DFT results

revTPSS gives Nd2Zr2O7 (Fd-3m) (remark: without LO-TO splitting) a top zone-centre optical mode of 739 cm-1.